{"formula": "MoNiGa", "sg": "Imma, No. 74", "xc": "r2SCAN", "formation energy from the elements [eV atom⁻¹]": -0.24}
{"formula": "EuGe2I6", "sg": "C2/m, No. 12", "xc": "r²SCAN+U", "site-averaged Eu spin moment (incl. induced contributions) [μ_B]": 6.97}
{"formula": "Hf6FeCo5", "sg": "Immm", "xc": "r2SCAN", "DOS(EF) [per eV per atom]": 0.39}
{"formula": "Pt2CuAu", "sg": "C2/m, No. 12", "xc": "r2SCAN", "stiffness matrix element C11 [GPa]": 283, "stiffness matrix element C12 [GPa]": 162, "stiffness matrix element C13 [GPa]": 173, "stiffness matrix element C22 [GPa]": 342, "stiffness matrix element C23 [GPa]": 161, "stiffness matrix element C33 [GPa]": 311}